Simulation summary

With r²SCAN, we obtain for Sc10PdAg3 (space group P63/mmc) a Re(ε) at 633 nm of -2.3 and a dielectric loss factor ε″ at 633 nm wavelength of 19.

With r²SCAN, we obtain for CaLa (space group P-3m1) a site-projected magnetic moment of Ca of -0.10 μB and a site-projected magnetic moment of La of 0.21 μB.

Calculations on MnGa2I8 (space group C2/m) with r2SCAN+U+rVV10 yield a total magnetic moment per atom of 0.00 Bohr magnetons per atom.

With r²SCAN, we obtain for Y2RhIr (space group Fm-3m) a modulus of rigidity (G) of 39.0 GPa, a Young's modulus of 106 GPa, a Poisson ratio of 0.36, a theoretical density of 9.86 g/cm³, a bulk modulus of 129 GPa and an A^U of 0.29.